First-principles data

rhombohedral Zn2P2Se6 (No. 148) | r2SCAN+rVV10 | theoretical bandgap energy: 1.67 eV
orthorhombic BaAu2SnSe4 (barium gold tin selenide) (No. 23) | r2SCAN+rVV10 and r2SCAN | strongest IR peak position: 213 1/cm | IR intensity of the most intense mode: 217 km/mol | sum of IR intensities: 852 km/mol | maximum polar LO phonon wavenumber: 241 1/cm
OsO3F2 (P21/c) | r2SCAN+rVV10 and r2SCAN | dimensionless Fröhlich coupling strength for electrons: 5.46 | polaron binding energy for electrons: 226 meV | hole Fröhlich coupling constant: 7.82 | effective LO phonon energy ħω_LO: 38 meV
cubic TiRuIrAl intermetallic (No. 216) | HSE06 | electronic contribution to the dielectric constant: 24.2 | RI: 4.92 | birefringence Δn: 0.000 | reflectance R (hν < Eg): 0.439 | αe: 11.8 Å³ per formula unit